Calculated properties

With r2SCAN + Boltzmann transport, we obtain for Al-terminated θ-CuAl2(001) with 8.3 O atoms per nm², deposited at random and annealed (arithmetic mean, n = 2 samples, simulation cell 144 Å² in area) (remark: this method missed its lab check on pure metals) a non-specularity 1 − p of electron scattering (0 if specular) of 0.711 and a (ρ − ρ_bulk)·d per surface of a thick film of 14.15 μΩ cm nm.